Calculated properties

* reaction CpH* → (Cp)* + H* on Al/Cu-terminated θ-CuAl2(101): optB88-vdW//rev-vdW-DF2 (remark: not checked against measurements) energy of reaction with all species adsorbed separately -0.37 eV